Simulation summary

compound & method & remark & SD over sites of the energy of incorporation from ½Cl$_2$ into an existing oxygen vacancy (charge +2 before, +1 after, Fermi level at the conduction band edge) [eV] \\
\hline
Cl occupying the oxygen site in a-In$_2$O$_3$ & HSE & a learned potential made the glass; not checked against measurements; the sites that gave a value needn't be typical & 0.20 \\